[DD-PBE0 on HSE06 geometries] monoclinic hafnia in P2₁/c, W_Hf–Hᵢ center, charge 0, spin 1/2, about C1 symmetry, nucleus: Hf with 7 O at 2.06 to 2.25 Å, 3.5 Å from the atom with the most spin (remark: hardly checked against measurements for such a metal; the isotropic part lacks core polarization): isotropic hyperfine coupling constant of ¹⁷⁷Hf = 8.86 MHz, axial part (A∥ − A_iso)/2 of the ¹⁷⁷Hf hyperfine tensor = -0.25 MHz